Simulation summary

Within HISS, the (10-10) surface of SrAgIn [P-62m] (20.2 Å film) is found to have a theoretical energy band gap of 0.0 eV.
Within DFT-PBEsol, a (11-20)-cut slab of VCrRbCl6 (around 9 Å in thickness) is found to have a maximum local spin moment of 3.108 μB.